Calculated properties

Task: estimate the r2SCAN+SOC result for zirconium vanadium nitride (ZrVN$_2$) in P4/mmm, #123.
Answer: net spin moment 0.54 Bohr magnetons per atom